Ra2InPaO6 (P4/mmm), (201) face
functional: DFT (r2SCAN)
surface energy: 1.20 J/m2

Zr4In2N (I41/amd)
functional: hybrid DFT (HSE06)
calculated band gap: 0.00 eV